Within SevenNet-0 (machine-learned potential), Ca2Ni3CuGe2 (P3m1) is found to have an elastic stiffness constant C44 of 14.47 GPa, an ω_max(Γ) of the simulation cell of 262.6 1/cm, a VRH Poisson's ratio of 0.293, a v_L (polycrystal) of 4.309 km/s, a v_t (polycrystal) of 2.331 km/s and a Debye temperature from elastic wave velocities of 295.4 K.